Computed values

OH-terminated amorphous SiO2 (4.1 OH nm⁻²), reaction O-H* + TiI4 → O-TiI3* + HI at a full inhibitor layer of (dimethylamino)trimethylsilane (bound by SiMe3(NMe2) + H* → SiC3H9* + C2H7N; 2.8 per nm²), 1.45 nm² cell by r2SCAN+rVV10 (remark: one patch of a glass that a learned potential made; the slab has a lower form) => reacting H-I distance at the transition state 1.93 Å, reacting Ti-O distance at the transition state 1.99 Å, reacting O-H distance at the transition state 1.12 Å, reacting Ti-I distance at the transition state 3.75 Å